Computed values

rearranged, initially bare monoclinic HfO$_2$(001) surface in which 5.7 O atoms per nm² have each been replaced by 2 Cl, removal of one surface atom as HfCl4(g), 1.05 nm² cell
functional: r²SCAN+rVV10
remark: not checked against measurements; a rebuilt layer, which a real surface needn't reach; an upper bound
lowest removal energy found among the sites, with any ligands supplied by the surface: 2.98 eV

initially bare Pd(110), after adsorbing 18.7 Cl per nm², removal of one surface atom as PdCl2(g), 0.86 nm² cell
functional: r²SCAN+rVV10
remark: not checked against measurements; a rebuilt layer, which a real surface needn't reach; an upper bound; its electronic state is in doubt; r2SCAN+rVV10's magnetism here may be an artefact
lowest removal energy found among the sites, with any ligands supplied by the surface: 4.29 eV

H-passivated Si(111) (one H per top Si atom) in which 5.2 H/nm² have been swapped for I, removal of one surface atom as SiI2(g), 1.15 nm² cell
functional: rev-vdW-DF2//r²SCAN+rVV10
remark: not checked against measurements; an upper bound
lowest removal energy found among the sites, with any ligands supplied by the surface: 5.28 eV

HF-treated TiO$_2$ anatase (101) (bare before treatment, 3.4 HF/nm² adsorbed), removal of one surface atom as TiF4(g), 1.16 nm² cell
functional: rev-vdW-DF2//r²SCAN+rVV10
remark: not checked against measurements; a rebuilt layer, which a real surface needn't reach; an upper bound
lowest removal energy found among the sites, with any ligands supplied by the surface: 4.27 eV

F-adsorbed Ge(100) (θ = 4.7 F/nm², clean starting surface: p(2×2), buckled dimers), removal of one surface atom as GeF4(g), 1.28 nm² cell
functional: HSE06//r²SCAN+rVV10
remark: not checked against measurements; an upper bound
lowest removal energy found among the sites, with any ligands supplied by the surface: 3.51 eV

initially clean Cu(100) after adsorption of 11.8 O atoms per nm², removal of one surface atom as CuO(g), 1.01 nm² cell
functional: r²SCAN+rVV10
remark: not checked against measurements; a rebuilt layer, which a real surface needn't reach; an upper bound
lowest removal energy found among the sites, with any ligands supplied by the surface: 5.88 eV

rearranged form of amorphous InGaZnO4 with OH, after replacing 6.9 OH per nm² by Cl, removal of one surface atom as GaCl3(g), 1.16 nm² cell
functional: HSE06//r²SCAN+rVV10
remark: not checked against measurements; a rebuilt layer, which a real surface needn't reach; an upper bound; one patch of a glass that a learned potential made
lowest removal energy found among the sites, with any ligands supplied by the surface: 2.98 eV

Mo(110) + 0.5 ML O (2×1, 3-fold hollow) + 10.7 F(ads) per nm², removal of one surface atom as MoOF4(g), 1.12 nm² cell
functional: RPBE//r²SCAN+rVV10
remark: not checked against measurements; a rebuilt layer, which a real surface needn't reach; an upper bound
lowest removal energy found among the sites, with any ligands supplied by the surface: 0.23 eV

α-Al$_2$O$_3$(0001) (initially bare) at a coverage of 10.2 HCl/nm², removal of one surface atom as H2O(g), 1.37 nm² cell
functional: RPBE//r²SCAN+rVV10
remark: not checked against measurements; a rebuilt layer, which a real surface needn't reach; an upper bound
lowest removal energy found among the sites, with any ligands supplied by the surface: 1.03 eV

initially bare InP(110), after adsorbing 4.1 H per nm², removal of one surface atom as InH(g), 1.47 nm² cell
functional: HSE06//r²SCAN+rVV10
remark: not checked against measurements; an upper bound
lowest removal energy found among the sites, with any ligands supplied by the surface: 3.80 eV

initially clean Ru(0001) after adsorption of 23.8 O atoms per nm², removal of one surface atom as RuO4(g), 0.76 nm² cell
functional: rev-vdW-DF2//r²SCAN+rVV10
remark: not checked against measurements; a rebuilt layer, which a real surface needn't reach; an upper bound; r2SCAN+rVV10's magnetism here may be an artefact
lowest removal energy found among the sites, with any ligands supplied by the surface: 1.84 eV

single-layer MoS$_2$ with 8.6 adsorbed H atoms per nm², removal of one surface atom as H2S(g), 1.40 nm² cell
functional: HSE06//r²SCAN+rVV10
remark: not checked against measurements; a rebuilt layer, which a real surface needn't reach; an upper bound
lowest removal energy found among the sites, with any ligands supplied by the surface: -0.78 eV